Calculations on the reaction MoH((CH3)3CN)2Cl* → Mo((CH3)3CN)2Cl* + H* on Mo(110) with harmonic transition-state theory on rev-vdW-DF2 (remark: this method missed its lab check on barriers) yield a log10 of the backward rate constant in site⁻¹ s⁻¹ at 300 °C and unit coverages of 11.3.